Formula & Symmetry & Theory & Remark & Enthalpy of mixing ΔH_mix from the Cmmm end members ZrTi3O8 and ZrTi3S8 [meV per atom] \\
\hline
ZrTi3S5O3 & Amm2, #38 & r2SCAN+rVV10 & doubtful: it includes the strain energy of another functional's geometry & 140.5 \\